First-principles data

At the ωB97M-V//ωB97X-D3(BJ) level, gaseous Rh(CH3O)F5 (remark: spin-contaminated; a ground state's spin is unsure) shows an energy of the quartet relative to the doublet of 0.1 kJ/mol.